Calculated properties

crystal & space group & method & result \\
\hline
TcF6 & P-31m & rev-vdW-DF2 & average DOS within approximately ±0.2 eV of the Fermi level 1.709 states/eV per atom \\
monoclinic Y4SeTe5 & C2/m & PBEsol & average DOS within approximately ±0.2 eV of the Fermi level 0.178 states/eV per atom; Hill-averaged shear modulus GH 19.05 GPa; E_Hill 47.87 GPa; VRH Poisson's ratio 0.256; polycrystalline longitudinal elastic wave velocity vl 3.238 km s⁻¹; polycrystalline transverse sound velocity 1.853 km s⁻¹ \\